DFT results

Within PBE, the (110) surface of CaLa3 in Pm-3m is found to have a work function of 3.02 eV.